Simulation summary

| Formula | Symmetry | Method | Result |
|---|---|---|---|
| SnRa2Te2S2 | P2_1/m, no. 11 | r2SCAN+rVV10 | mean Bader basin volume (Ra) 31.9 Å³; mean Bader basin volume (Sn) 20.6 Å³; mean Bader basin volume (Te) 49.4 Å³; mean Bader basin volume (S) 31.9 Å³ |
| Fe2Ni6Ga | C2/m | r²SCAN | mean Bader basin volume (Fe) 10.4 Å³; mean Bader basin volume (Ni) 11.3 Å³; mean Bader basin volume (Ga) 11.7 Å³ |
| W3Te2Se4 | P-6m2, no. 187 | r2SCAN+rVV10 | mean Bader basin volume (W) 15.1 Å³; mean Bader basin volume (Te) 28.0 Å³; mean Bader basin volume (Se) 26.2 Å³ |
| Pd4Au3Sn2 intermetallic | C2/m, no. 12 | r²SCAN | mean Bader basin volume (Pd) 16.3 Å³; mean Bader basin volume (Au) 18.5 Å³; mean Bader basin volume (Sn) 16.0 Å³ |
| VPd2Pt5 intermetallic | Pbam, no. 55 | r²SCAN | mean Bader basin volume (V) 9.2 Å³; mean Bader basin volume (Pd) 14.0 Å³; mean Bader basin volume (Pt) 16.4 Å³ |
| CsSrC2O6 | C2/c, no. 15 | r²SCAN | mean Bader basin volume (Cs) 35.4 Å³; mean Bader basin volume (Sr) 17.3 Å³; mean Bader basin volume (C) 3.2 Å³; mean Bader basin volume (O) 17.8 Å³ |
| yttrium platinum gallium germanide Y2Pt4GaGe3 | P-4m2, no. 115 | r²SCAN | mean Bader basin volume (Y) 15.6 Å³; mean Bader basin volume (Pt) 23.2 Å³; mean Bader basin volume (Ga) 13.5 Å³; mean Bader basin volume (Ge) 15.3 Å³ |
| tantalum niobium zinc carbide Ta4Nb2Zn3C3 | C2/c, no. 15 | r²SCAN | mean Bader basin volume (Ta) 14.1 Å³; mean Bader basin volume (Nb) 14.3 Å³; mean Bader basin volume (Zn) 18.0 Å³; mean Bader basin volume (C) 11.0 Å³ |
| Ca2Au6In intermetallic | P-3m1, no. 164 | r²SCAN | mean Bader basin volume (Ca) 13.9 Å³; mean Bader basin volume (Au) 24.6 Å³; mean Bader basin volume (In) 18.1 Å³ |
| lithium magnesium mercury iodide Li2MgHgI6 | R3, no. 146 | r2SCAN+rVV10 | mean Bader basin volume (Li) 4.2 Å³; mean Bader basin volume (Mg) 6.7 Å³; mean Bader basin volume (Hg) 27.9 Å³; mean Bader basin volume (I) 47.7 Å³ |
| zirconium platinum silicide Zr3Pt4Si4 | Immm, no. 71 | r²SCAN | mean Bader basin volume (Zr) 13.8 Å³; mean Bader basin volume (Pt) 20.8 Å³; mean Bader basin volume (Si) 13.5 Å³ |
| Ca3Pd4 intermetallic | R-3, no. 148 | r²SCAN | mean Bader basin volume (Ca) 13.1 Å³; mean Bader basin volume (Pd) 26.3 Å³ |
| Cu2Cr3TaS8 | Pmna | r²SCAN | mean Bader basin volume (Cu) 13.5 Å³; mean Bader basin volume (Cr) 9.7 Å³; mean Bader basin volume (Ta) 11.9 Å³; mean Bader basin volume (S) 22.2 Å³ |
| ZrTi4In3 intermetallic | P4/mmm, no. 123 | r²SCAN | mean Bader basin volume (Zr) 19.4 Å³; mean Bader basin volume (Ti) 15.2 Å³; mean Bader basin volume (In) 25.6 Å³ |
| Cu6ZnIn intermetallic | Pmm2, no. 25 | r²SCAN | mean Bader basin volume (Cu) 12.5 Å³; mean Bader basin volume (Zn) 12.2 Å³; mean Bader basin volume (In) 15.8 Å³ |
| PrOBr | P4/nmm | r²SCAN | mean Bader basin volume (Pr) 18.5 Å³; mean Bader basin volume (O) 13.2 Å³; mean Bader basin volume (Br) 33.2 Å³ |